First-principles data

Crystal	Space group	System	Functional	Density of states within about 0.4 eV of the Fermi energy [states/eV per atom]
tetragonal Cr5MnSi2	P-4m2, #115	neutral Si on the Cr site (site 2 of 2), 32-atom supercell	HSE06 hybrid DFT	0.489